Computed values

## cubic ordered AlSb0.75As0.25 [P-43m], tellurium incorporated on the antimony sublattice, ordered alloy, chemical potentials referenced to the elemental phases
rev-vdW-DF2 with HSE06 band edges results
remark: not checked against measurements
formation energy (EF = Eg/2): -0.26 eV
favored charge state for the Fermi level at the gap center: 1 e

## tetragonal ordered In0.5Al0.5P [P-4m2], tantalum incorporated on the indium sublattice, Δμi = 0 for all elements, relative to the elemental phases
rev-vdW-DF2 with HSE06 band edges results
remark: not checked against measurements
formation energy (EF = Eg/2): 1.67 eV
favored charge state for the Fermi level at the gap center: 1 e

## tetragonal ordered Ga0.5Al0.5Sb [P-4m2], silver incorporated on the gallium sublattice, ordered alloy, chemical potentials referenced to the elemental phases
rev-vdW-DF2 with HSE06 band edges results
remark: not checked against measurements
formation energy (EF = Eg/2): 1.58 eV
favored charge state for the Fermi level at the gap center: -2 e

## Mg3CdTe4 [P-43m], Pb on Mg's site, an ordered alloy, with the pure elements as reservoirs
rev-vdW-DF2 with HSE06 band edges results
remark: not checked against measurements
formation energy (EF = Eg/2): 1.94 eV
favored charge state for the Fermi level at the gap center: 0.00 e